Simulation summary

We ran rev-vdW-DF2 on the reaction Ru(C6H6)(chd)* + O* → Ru(cyclo[CCHCHCHCHCH])(chd)* + OH* on Ru(0001) (chd: 1,3-cyclohexadiene) (remark: this method missed its lab check) and found that its ΔE‡ from the separately adsorbed reactants is 1.47 eV.